DFT results

Task: estimate the r2SCAN+U result for triclinic FeSeO$_4$F (P-1).
Answer: maximum spin moment within an atomic sphere 4.03 Bohr magnetons